Computed values

1. A-type Sc2O3, (01-11) face: r2SCAN ionization energy calculated with the slab's functional 6.09 eV, electron affinity χ at the slab's level of theory 2.15 eV
2. Th2COF2 in P-4m2, (001) face: r2SCAN+rVV10 ionization energy calculated with the slab's functional 3.91 eV, electron affinity χ at the slab's level of theory 2.07 eV
3. AlAsO4 in R32, (01-12) surface, atoms: as cut: r2SCAN+rVV10 ionization energy calculated with the slab's functional 8.45 eV, electron affinity χ at the slab's level of theory 4.46 eV
4. double perovskite Pb2MgTeO6 in Fm-3m, (110) face: r2SCAN+rVV10 ionization energy calculated with the slab's functional 6.56 eV, electron affinity χ at the slab's level of theory 3.20 eV
5. K6CuBiO2 in Cmmm, (011) face: r2SCAN+rVV10 ionization energy calculated with the slab's functional 2.76 eV, electron affinity χ at the slab's level of theory 1.71 eV
6. TiGe3O8 in P-4m2, (001) face, against: Si: r2SCAN+rVV10 ionization energy calculated with the slab's functional 8.65 eV, electron affinity χ at the slab's level of theory 5.21 eV
7. NaBaAs in P4/nmm, (001) surface: r2SCAN+rVV10 ionization energy calculated with the slab's functional 2.12 eV, electron affinity χ at the slab's level of theory 1.39 eV